gas-phase dissociation TeH(hmds) → TeH + hmds, hmds: bis(trimethylsilyl)amido by PBE0-D3(BJ)//ωB97X-D3(BJ) (remark: not checked against measurements) => bond dissociation energy (BDE) at 0 K 2.26 eV
polar orthorhombic HfO₂ (space group Pca2₁), In atom occupying a Hf lattice site (InHf), net spin moment: 1 μB for charge 0, 0 μB for charge -1 by r2SCAN (remark: the same atoms are lower as another defect; such values missed their lab check) => effective phonon energy at charge 0, 0/-1 configuration coordinate 19 meV, ΔE_rel at q = -1, initial geometry q = 0 0.90 eV, Huang–Rhys factor on the q = -1 potential energy surface, starting from the q = 0 structure 25, effective phonon energy at charge -1, 0/-1 configuration coordinate 28 meV, free-to-bound emission linewidth at 0 K (electron capture in charge state 0) 0.52 eV
GaN, Ca–Fe complex (CaGa–FeGa), ground-state configuration in each charge state by HSE06 (remark: not checked against measurements) => acceptor ionization energy (-1/0) 0.78 eV, pressure coefficient of ε(0/-1) − EV 9 meV/GPa, pressure coefficient of EC − ε(0/-1) 29 meV/GPa
Si(100)-(2×1):F with one F per dimer atom, etch step (*Si)2SnF2 → the surface without it + SnF2(g) (SnF2 leaving; once the site has reacted with 1 F2; Sn in place of the reacting Si atom), in-plane cell area of 1.18 nm² by HSE06-D3(BJ)//r²SCAN+rVV10 with a ωB97M-V cluster correction (remark: r2SCAN+rVV10 missed its lab check on barriers; a higher saddle may lie on the way; the saddle covers only a later part of the step; the saddle may be that of another motion) => Ea 1.37 eV, overall reaction barrier, taken as the greatest climb from any state to a later one on the energy profile including desorption 2.21 eV